Calculated properties

We ran r2SCAN with HSE06 band edges on interstitial Fe in Si2ON2 in Cmc21 (remark: a lower state may be missing; a further charge may be stable) and found that its highest stable charge is 2 e and its lowest stable charge is -3 e.
We ran r2SCAN on the N-vacancy pair (N_{O}–Vac_{O}) in cubic yttrium(III) oxide (charge +1, atom: N with 4 Y at 2.17 to 2.47 Å, part of the defect) and found that its Bader charge of N (ground state) is -1.90 e.
When the gas-phase reaction Hf(CH3)2Cp2 + Si(OH)(CH3)(OSiH3)2 → Hf(OSi(CH3)(OSiH3)2)(CH3)2Cp + CpH (second reactant: a molecular model of a silanol beside a methyl; surface modeled: a low-k organosilicate) is calculated with r2SCAN-D4//ωB97X-D3(BJ) (remark: not checked against measurements), the reaction enthalpy at 298 K is -21.1 kJ/mol.
When an O atom (bonded to 2 In and 1 Ga at 1.91 to 2.11 Å) in InGaZnO₄ in a low-density amorphous state at 5.24 g/cm³ (no defects, quench #7) is calculated with LAK on r2SCAN geometries (remark: such values missed their lab check; a learned potential made the glass), the quadrupole coupling C_Q of ¹⁷O is 5.22 MHz.
When the F-H pair (F_{O}–Hᵢ) in monoclinic zirconium oxide in P2₁/c, monoclinic (charge +1, spin 1/2, on the O site with 3 Zr at a mean 2.09 Å, about C1 symmetry, nucleus: Zr with 6 O at 2.11 to 2.21 Å and 1 F at 2.23 Å, with the most spin) is calculated with HSE06 (remark: hardly checked against measurements for such a metal; this charge is never the stable one; much of the isotropic part may be the PAW potential's error; the isotropic part is numerically unsure by about 3 MHz; the orbital term is left out, and may be large; the isotropic part lacks core polarization), the principal ⁹¹Zr hyperfine value (smallest in size) is 39.6 MHz, the principal ⁹¹Zr hyperfine value (middle in size) is 73.0 MHz and the principal ⁹¹Zr hyperfine value (largest in size) is 88.5 MHz.
When a C atom (in C3H9Pt; bonded to 3 H and Pt) of reacted Pt(MeCp)Me3 (split into C3H9Pt (on Si and Ti) and C6H7 (on Ti)) on clean (001)-oriented C54 TiSi₂ surface (surface coverage 0.64 nm⁻²) is calculated with r2SCAN on r2SCAN+rVV10 geometries (remark: the thin slab distorts; the surface is metastable, as it has a lower form; other products may be lower), the Bader charge of C (ground state) is -0.20 e, the Bader charge of C (with the core hole, counting its charge) is -1.07 e and the adsorbate's gain of Bader electrons with the core hole (which overstates the charge transfer) is 0.75.
When SiCl₄ on AlN(10-10) where each outermost Al holds one OH and each outermost N holds one H (associative (non-dissociative) adsorption at 1.08 nm⁻²) is calculated with r2SCAN+rVV10 (remark: not checked against measurements; the surface is metastable, as it has a lower form; at best metastable, as a reacted form is lower in r2SCAN+rVV10), the adsorption energy (negative if bound) is -0.62 eV.
We ran rev-vdW-DF2 on the reaction MoHCp(CO)* → MoH(Cp)* + CO* on Mo(110) (remark: this method missed its lab check; only an estimate, as no saddle converged; further bonds break past the saddle) and found that its activation barrier from the adsorbed reactant is 0.95 eV.
We ran harmonic transition-state theory on RPBE//rev-vdW-DF2 on the reaction Ta((CH3)3CN)(N(CH3)2)2(NH2)* → Ta((CH3)3CN)(N(CH3)2)2(NH)* + H* on N-terminated ε-TaN(10-11) and found that its log10 of the forward rate constant in s⁻¹ (200 °C) is 11.6, its log10 of the forward rate constant in s⁻¹ (300 °C) is 12.2, its log10 of the forward rate constant in s⁻¹ (400 °C) is 12.6 and its log10 of the backward rate constant in s⁻¹ (300 °C, per site at unit coverages) is -8.0.
We ran B2GP-PLYP-D3(BJ)//ωB97X-D3(BJ) on gaseous ZnCl(OiPr) (name: chloro(isopropoxo)zinc) (remark: not checked against measurements) and found that its vertical ionization energy is 9.91 eV, its adiabatic electron affinity is 0.74 eV and its anion vertical detachment energy is 2.14 eV.
When the ligand transfer O* + PCl3 → O-PCl2* + Cl*, which hands Cl to a top Si atom (originally bonded to 4 O) on amorphous SiO₂ at a free-OH density of 1.4 nm⁻² (1.45 nm² surface cell) is calculated with RPBE//r2SCAN+rVV10 (remark: not checked against measurements; one patch of a glass that a learned potential made; the site is in a strained three-membered ring; the surface is metastable, as it has a lower form), the adsorption energy before reaction (negative if bound) is 0.34 eV, the reaction energy (from the separated reactants to the product) is -0.30 eV and the reaction energy (from the separated reactants to the product, at the best site found) is -0.39 eV.
We ran PBEsol on rescaled r2SCAN geometries on a suspended (111)-oriented film, 0.47 nm in thickness, of cubic elemental silver (Ag) in Fm-3m, cubic (2 monolayers) and found that its density of states at the Fermi level is 0.290 states/(eV atom).
We ran PBEsol on r2SCAN geometries on [100](001) slip in tetragonal stannic oxide (SnO₂) in P4₂/mnm, tetragonal (cut between adjacent atomic planes with a spacing of 1.60 Å) (remark: not checked against measurements) and found that its unstable stacking fault energy (relaxed only along the normal) is 4202 mJ/m².
When the gas-phase reaction Ta(iBu)F4 → TaF4 + iBu is calculated with a collision-limit estimate on ωB97M(2)//PBE0-D3(BJ) (remark: not checked against measurements), the log10 of an upper bound on the high-pressure rate constant in s⁻¹ (200 °C) is -12.1, the log10 of an upper bound on the high-pressure rate constant in s⁻¹ (300 °C) is -6.5 and the log10 of an upper bound on the high-pressure rate constant in s⁻¹ (400 °C) is -2.6.
We ran rev-vdW-DF2 on Mo(HBr)(NH₂)Br₃ adsorbed on the Mo/N-terminated (001) surface of β-Mo₂N (remark: some starts fell apart, so it may be short-lived) and found that its N-H bond length within the adsorbate is 1.03 Å.
When TaCl5 adsorbed on bare Ru(0001) (coverage 0.99 per nm², intact) is calculated with vdW-DF2, the shortest bond from adsorbate Ta to surface Ru is 2.59 Å.
When bis(ethylbenzene)molybdenum adsorbed on a full inhibitor layer of butanal (bound by butanal → C4H7O* + ½ H2; 4.0 per nm²) on clean W(110) (10 Pa gas pressure, 1.48 nm² cell) is calculated with transition-state theory on rev-vdW-DF2//r2SCAN+rVV10 (remark: not checked against measurements; with estimated vibrations), the log10 of the equilibrium fractional coverage by the intact molecule, ignoring reactions (250 °C) is -9.0.
We ran r2SCAN with HSE06 band edges on H on O's site in monoclinic HfO2 in P21/c (on the 4e site with 3 Hf + 1 O neighbours at a mean 2.19 Å, in the growth that favours it most, with chemical potentials relative to the elements of -0.71 eV for H and -5.59 eV for O) (remark: not checked against measurements) and found that its formation energy with Fermi level at valence band top (charge +1) is -3.65 eV, its formation energy with Fermi level at valence band top (charge -1) is 6.79 eV and its formation energy with Fermi level in mid gap is -0.81 eV.
When wurtzite AlN alloyed with In at 16.7% of cation sites, with In filling contiguous (0001) planes in turn (variable-cell relaxation to zero stress, Al₄₀In₈N₄₈ supercell, single-domain state) is calculated with r2SCAN+rVV10 (remark: not checked against measurements), the piezoelectric constant e33 is 1.30 C/m², the piezoelectric constant e31 is -0.56 C/m², the piezoelectric constant e15 is -0.39 C/m² and the piezoelectric constant e31,f of a clamped film is -0.93 C/m².
When monoclinic (P21/c) ZrO2 with Sn on 25% of the cation sites (stress-free, one quasi-random Zr24Sn8O64 cell) is calculated with HSE06 on r2SCAN+rVV10 geometries (remark: not checked against measurements), the energy relative to the polar Pca21 phase is -52.2 meV per formula unit.
We ran transition-state theory on optB88-vdW//r2SCAN+rVV10 (no better than guessing on published processes) on the initial uptake of MoO2Cl2 after the inhibitor (dimethylamino)trimethylsilane (100 Pa; a full layer wherever it stays) on bare TiN(100) versus amorphous HfO2 with 6.7 OH per nm² (precursor at 10 Pa) (remark: r2SCAN+rVV10 missed its lab check on sticking probabilities; first steps on ideal surfaces, not a film's selectivity; one patch of a glass that a learned potential made; this approach missed its lab check on selectivity) and found that its log10 of the uptake rate on TiN(100) over that on HfO2 (250 °C) is 2.3.
We ran rev-vdW-DF2 on one titanium atom incorporated on the tungsten sublattice of tetragonal WSi₂ at 5.1 Å below the silicon-terminated (112) face (remark: this method missed its lab check on pure metals) and found that its substitution energy (Ti taken from solid Ti, W returned to solid W) is -0.36 eV.
When an isolated system of one neutral nitrogen atom and one neutral chlorine atom (CM-frame energies, classical scattering off the repulsive wall of the lowest electronic state found) is calculated with scalar-relativistic r2SCAN (remark: not checked against measurements), the momentum-transfer cross section (at 100 eV) is 2.01 Å², the momentum-transfer cross section (at 300 eV) is 1.14 Å², the momentum-transfer cross section (at 1000 eV) is 0.464 Å² and the momentum-transfer cross section (at 3000 eV) is 0.182 Å².
We ran PBEsol ΔSCF on r2SCAN+rVV10 geometries on an O atom (bonded to C, and to Al of the surface) of intact adsorbed CF3COOH on pristine NiAl (110) facet (surface coverage 1.08 nm⁻²) (remark: its lab check passed, but had no case like this) and found that its core-level O 1s binding energy (from the Fermi level, calibrated to one measured line) is 530.95 eV.